η-InCu2 (21-31) surface, Cu-terminated, with In beneath | r2SCAN | work function: 4.41 eV